First-principles data

According to DFT (r2SCAN), orthorhombic Mg5 Pt2 (Ibam, orthorhombic) has an imaginary dielectric function ε_2 (interband only) at 3 eV of 7.3 and an imaginary dielectric function ε_2 (interband only) at 5 eV of 3.3.
At the DFT (r2SCAN) level, trigonal Ba1 Ca1 Cu2 Si2 (P-3m1, trigonal) shows an imaginary dielectric function ε_2 (interband only) at 3 eV of 3.6 and an imaginary dielectric function ε_2 (interband only) at 5 eV of 6.1.
According to DFT (r2SCAN), rhombohedral In4 Ir2 Mg1 (R-3m, rhombohedral) has an imaginary dielectric function ε_2 (interband only) at 0.5 eV of 57, an imaginary dielectric function ε_2 (interband only) at 0.75 eV of 38, an imaginary dielectric function ε_2 (interband only) at 1 eV of 37, an imaginary dielectric function ε_2 (interband only) at 1.25 eV of 25, an imaginary dielectric function ε_2 (interband only) at 1.5 eV of 21 and an imaginary dielectric function ε_2 (interband only) at 2 eV of 15.
According to DFT (r2SCAN), tetragonal Pd1 Ru1 Ta2 (P4/mmm, tetragonal) has an imaginary dielectric function ε_2 (interband only) at 0.5 eV of 58, an imaginary dielectric function ε_2 (interband only) at 0.75 eV of 62, an imaginary dielectric function ε_2 (interband only) at 1 eV of 45, an imaginary dielectric function ε_2 (interband only) at 1.25 eV of 34, an imaginary dielectric function ε_2 (interband only) at 1.5 eV of 31 and an imaginary dielectric function ε_2 (interband only) at 2 eV of 27.
At the DFT (r2SCAN) level, tetragonal As1 Sc1 Zr1 (P4/nmm, tetragonal) shows an imaginary dielectric function ε_2 (interband only) at 0.5 eV of 48, an imaginary dielectric function ε_2 (interband only) at 0.75 eV of 28, an imaginary dielectric function ε_2 (interband only) at 1 eV of 20, an imaginary dielectric function ε_2 (interband only) at 1.25 eV of 19, an imaginary dielectric function ε_2 (interband only) at 1.5 eV of 22 and an imaginary dielectric function ε_2 (interband only) at 2 eV of 11.
According to DFT (r2SCAN), hexagonal Pt1 Sn1 Yb1 (P-62m, hexagonal) has an imaginary dielectric function ε_2 (interband only) at 3 eV of 10 and an imaginary dielectric function ε_2 (interband only) at 5 eV of 7.8.
At the DFT (r2SCAN) level, hexagonal Al3 La2 Pd1 (P63/mmc, hexagonal) shows an imaginary dielectric function ε_2 (interband only) at 3 eV of 12 and an imaginary dielectric function ε_2 (interband only) at 5 eV of 8.4.
At the DFT (r2SCAN) level, orthorhombic Ag2 Ca3 Sn3 (Cmcm, orthorhombic) shows an imaginary dielectric function ε_2 (interband only) at 0.5 eV of 21, an imaginary dielectric function ε_2 (interband only) at 0.75 eV of 22, an imaginary dielectric function ε_2 (interband only) at 1 eV of 18, an imaginary dielectric function ε_2 (interband only) at 1.25 eV of 14, an imaginary dielectric function ε_2 (interband only) at 1.5 eV of 15 and an imaginary dielectric function ε_2 (interband only) at 2 eV of 20.
At the r2SCAN+rVV10 level, tetragonal Ga2 In1 Te4 (I-42m, tetragonal) shows an imaginary dielectric function ε_2 (interband only) at 0.5 eV of 3.8, an imaginary dielectric function ε_2 (interband only) at 0.75 eV of 5.6, an imaginary dielectric function ε_2 (interband only) at 1 eV of 3.1, an imaginary dielectric function ε_2 (interband only) at 1.25 eV of 5.1, an imaginary dielectric function ε_2 (interband only) at 1.5 eV of 1.8 and an imaginary dielectric function ε_2 (interband only) at 2 eV of 2.1.
According to r2SCAN+rVV10, orthorhombic Sb1 Sc3 Te2 (Immm, orthorhombic) has an imaginary dielectric function ε_2 (interband only) at 0.5 eV of 14, an imaginary dielectric function ε_2 (interband only) at 0.75 eV of 4.5, an imaginary dielectric function ε_2 (interband only) at 1 eV of 3.2, an imaginary dielectric function ε_2 (interband only) at 1.25 eV of 4.0, an imaginary dielectric function ε_2 (interband only) at 1.5 eV of 5.1 and an imaginary dielectric function ε_2 (interband only) at 2 eV of 6.3.
At the r2SCAN+rVV10 level, Ca7Bi3N2 (Cmmm) shows an imaginary dielectric function ε_2 (interband only) at 3 eV of 9.3 and an imaginary dielectric function ε_2 (interband only) at 5 eV of 9.2.
At the DFT (r2SCAN) level, cubic Al1 Ni4 Sc1 (F-43m, cubic) shows an imaginary dielectric function ε_2 (interband only) at 0.5 eV of 139, an imaginary dielectric function ε_2 (interband only) at 0.75 eV of 47, an imaginary dielectric function ε_2 (interband only) at 1 eV of 50, an imaginary dielectric function ε_2 (interband only) at 1.25 eV of 43, an imaginary dielectric function ε_2 (interband only) at 1.5 eV of 35 and an imaginary dielectric function ε_2 (interband only) at 2 eV of 14.